According to transition-state theory with Eckart tunneling on ωB97M-V//ωB97X-D3(BJ), the homogeneous gas-phase protolytic reaction between MoO₂I₂ and HCOOH producing MoO₂(HCOO)I and HI (remark: this method missed its lab check on rates) has a log10 of the per-collision reaction probability at 100 °C in the high-pressure limit of -12.1, a log10 of the per-collision reaction probability at 200 °C in the high-pressure limit of -10.7, a log10 of the per-collision reaction probability at 300 °C in the high-pressure limit of -9.7 and a log10 of the per-collision reaction probability at 400 °C in the high-pressure limit of -9.0. According to transition-state theory on optB88-vdW//r²SCAN+rVV10, the reaction O-H* + Hf(NMe2)4 → O-Hf(NMe2)3* + HNMe2 (Hf(NMe2)4 = tetrakis(dimethylamido)hafnium) at a full inhibitor layer of bis(dimethylamino)dimethylsilane (bound by SiMe2(NMe2)2 + H* → SiC4H12N* + C2H7N; 1.8 per nm²), less one molecule per cell, on amorphous Al₂O₃ with 7.2 OH/nm² (1.11 nm² supercell, gas pressure 10 Pa) (remark: not checked against measurements; one patch of a glass that a learned potential made; the slab has a lower form; with estimated vibrations) has a log10 of the reaction probability per impingement at T = 250 °C of 0.0. According to transition-state theory on optB88-vdW//r²SCAN+rVV10, the reaction HfCl4 → HfCl3* + Cl* at a full inhibitor layer of aniline (bound by aniline + OH* → C6H6N* + H2O; 3.8 per nm²), less one molecule per cell, on disordered RuO₂ layer on Ru(0001), with 3.8 OH per nm² (a model of ruthenium's native oxide) (1.57 nm² supercell, gas pressure 10 Pa) (remark: not checked against measurements; an upper limit; its electronic state is in doubt; one patch of a glass that a learned potential made; with estimated vibrations) has a log10 of the reaction probability per impingement at T = 250 °C of 0.0. According to transition-state theory with Eckart tunneling on ωB97M-V//ωB97X-D3(BJ), the gas-phase silylation AlCl3 + Si2H6 → Al(SiH3)Cl2 + SiH3Cl (remark: not checked against measurements; part of the path wasn't followed, so the barrier may be higher) has a log10 of the per-collision reaction probability at 100 °C in the high-pressure limit of -20.9, a log10 of the per-collision reaction probability at 200 °C in the high-pressure limit of -17.6, a log10 of the per-collision reaction probability at 300 °C in the high-pressure limit of -15.3 and a log10 of the per-collision reaction probability at 400 °C in the high-pressure limit of -13.8. According to transition-state theory with Eckart tunneling on ωB97M-V//ωB97X-D3(BJ), the gas-phase oxidative addition NbCp(CO)3 + H2 → NbH2Cp(CO)3 (remark: this method missed its lab check on rates; in ωB97M-V at 300 °C it's limited by collisions, so only an upper bound; overstated, as the saddle lies below the reactants; may be far slower at low pressure) has a log10 of the per-collision reaction probability at 100 °C in the high-pressure limit of 0.0, a log10 of the per-collision reaction probability at 200 °C in the high-pressure limit of 0.0, a log10 of the per-collision reaction probability at 300 °C in the high-pressure limit of 0.0 and a log10 of the per-collision reaction probability at 400 °C in the high-pressure limit of 0.0. At the transition-state theory with Eckart tunneling on ωB97M-V//ωB97X-D3(BJ) level, the gas-phase silylation MoH2Cp2 + Si2H6 → MoH(SiH3)Cp2 + SiH4 (remark: not checked against measurements; a lower saddle may exist) shows a log10 of the per-collision reaction probability at 100 °C in the high-pressure limit of -31.2, a log10 of the per-collision reaction probability at 200 °C in the high-pressure limit of -25.7, a log10 of the per-collision reaction probability at 300 °C in the high-pressure limit of -22.0 and a log10 of the per-collision reaction probability at 400 °C in the high-pressure limit of -19.5. According to transition-state theory with Eckart tunneling on ωB97M-V//ωB97X-D3(BJ), the homogeneous gas-phase protolytic reaction between MoO₂F₂ and HI producing MoO₂FI and HF (remark: this method missed its lab check on rates) has a log10 of the per-collision reaction probability at 100 °C in the high-pressure limit of -11.4, a log10 of the per-collision reaction probability at 200 °C in the high-pressure limit of -9.8, a log10 of the per-collision reaction probability at 300 °C in the high-pressure limit of -8.8 and a log10 of the per-collision reaction probability at 400 °C in the high-pressure limit of -8.0. At the transition-state theory on rev-vdW-DF2//r²SCAN+rVV10 level, the reaction [C4H9O3P]H* + Hf(OtBu)4 → [C4H9O3P]Hf(OtBu)3* + tBuOH (Hf(OtBu)4 = tetrakis(tert-butoxo)hafnium) at a full inhibitor layer of butylphosphonic acid (bound by BuPO3H2 + OH* → PC4H10O3* + H2O; 3.4 per nm²), less one molecule per cell, on amorphous SiO₂ with 4.1 OH/nm² (1.45 nm² supercell, gas pressure 10 Pa) (remark: not checked against measurements; an upper limit; one patch of a glass that a learned potential made; the slab has a lower form; with estimated vibrations) shows a log10 of the reaction probability per impingement at T = 250 °C of 0.0. At the transition-state theory on r²SCAN+rVV10 level, the reaction Ru(chd)(CO)3 → Ru(chd)(CO)2* + CO* (Ru(chd)(CO)3 = tricarbonyl(1,3-cyclohexadiene)ruthenium) at a full inhibitor layer of acetylacetone (enol) (bound by Hacac → C5H7O2* + ½ H2; 3.4 per nm²) on clean TiN(100) (1.78 nm² supercell, gas pressure 10 Pa) (remark: not checked against measurements; from a constrained structure, not a true saddle; with estimated vibrations) shows a log10 of the reaction probability per impingement at T = 250 °C of -32.4. According to transition-state theory with Eckart tunneling on ωB97M-V//ωB97X-D3(BJ), the gas-phase oxidative addition Ru(CH3)Cp(CO) + SiH2Cl2 → Ru(SiH2Cl)(CH3)CpCl(CO) (remark: this method missed its lab check on rates; part of the path wasn't followed, so the barrier may be higher; overstated, as the saddle lies below the reactants; may be far slower at low pressure; the pair may be trapped as a complex) has a log10 of the per-collision reaction probability at 100 °C in the high-pressure limit of -1.2, a log10 of the per-collision reaction probability at 200 °C in the high-pressure limit of -2.4, a log10 of the per-collision reaction probability at 300 °C in the high-pressure limit of -3.1 and a log10 of the per-collision reaction probability at 400 °C in the high-pressure limit of -3.6. According to transition-state theory on rev-vdW-DF2//r²SCAN+rVV10, the reaction O-H* + MoCl5 → O-MoCl4* + HCl at a full inhibitor layer of ethanol (bound by EtOH + OH* → C2H5O* + H2O; 5.9 per nm²), less one molecule per cell, on amorphous HfO2 with 6.7 OH per nm² (1.19 nm² cell, gas at 10 Pa) (remark: not checked against measurements; from a constrained structure, not a true saddle; one patch of a glass that a learned potential made; with estimated vibrations) has a log10 of the reaction probability per impingement at T = 400 °C of -5.7. According to transition-state theory on r²SCAN+rVV10, the reaction OH* + BuSH → SBu* + H2O (BuSH = butanethiol) on hydroxylated wurtzite ZnO(0001) (5.6 bridging OH/nm²) (1.08 nm² supercell, gas pressure 10 Pa) (remark: this method missed its lab check on sticking probabilities; an upper limit; no saddle was found; the polar slab has an unscreened field; with estimated vibrations) has a log10 of the reaction probability per impingement at T = 250 °C of 0.0. At the transition-state theory with Eckart tunneling on ωB97M-V//ωB97X-D3(BJ) level, the gas-phase ligand exchange Ru(dmpd)2 + Al(CH3)3 → Ru(dmpd)(CH3) + Al(dmpd)(CH3)2 (dmpd: 2,4-dimethylpentadienyl) (remark: not checked against measurements; in ωB97M-V at 300 °C it's limited by the products' separation, so only an upper bound) shows a log10 of the per-collision reaction probability at 100 °C in the high-pressure limit of -27.5, a log10 of the per-collision reaction probability at 200 °C in the high-pressure limit of -21.1, a log10 of the per-collision reaction probability at 300 °C in the high-pressure limit of -16.9 and a log10 of the per-collision reaction probability at 400 °C in the high-pressure limit of -14.0. At the transition-state theory on rev-vdW-DF2//r²SCAN+rVV10 level, the reaction Mo(PhEt)2 → C16H19Mo* + H* (by C-H scission; Mo(PhEt)2 = bis(ethylbenzene)molybdenum) at a full inhibitor layer of 3-hexyne (bound by hexyne → C6H9* + ½ H2; 3.3 per nm²), less one molecule per cell, on clean Mo(110) (1.54 nm² supercell, gas pressure 10 Pa) (remark: not checked against measurements; a structure isn't fully relaxed; with estimated vibrations) shows a log10 of the reaction probability per impingement at T = 250 °C of -4.7. At the transition-state theory with Eckart tunneling on ωB97M-V//ωB97X-D3(BJ) level, the homogeneous gas-phase protolytic reaction between TaI₅ and N₂H₄ producing Ta(NH₂NH)I₄ and HI (remark: this method missed its lab check on rates; overstated, as the saddle lies below the reactants) shows a log10 of the per-collision reaction probability at 100 °C in the high-pressure limit of -0.5, a log10 of the per-collision reaction probability at 200 °C in the high-pressure limit of -1.6, a log10 of the per-collision reaction probability at 300 °C in the high-pressure limit of -2.5 and a log10 of the per-collision reaction probability at 400 °C in the high-pressure limit of -3.1. According to transition-state theory with Eckart tunneling on ωB97M-V//ωB97X-D3(BJ), the gas-phase reaction SiCl3(CH2CH2CH3) + HOSiH2OSiH2OH → SiCl2(CH2CH2CH3)(OSiH2OSiH2OH) + HCl (second reactant: a molecular model of a pair of neighbouring silanols; surface modeled: silica) (remark: not checked against measurements; a proton relay through the neighboring OH wasn't searched, and can be far lower; part of the path wasn't followed, so the barrier may be higher) has a log10 of the per-collision reaction probability at 100 °C in the high-pressure limit of -14.7, a log10 of the per-collision reaction probability at 200 °C in the high-pressure limit of -13.2, a log10 of the per-collision reaction probability at 300 °C in the high-pressure limit of -12.1 and a log10 of the per-collision reaction probability at 400 °C in the high-pressure limit of -11.4.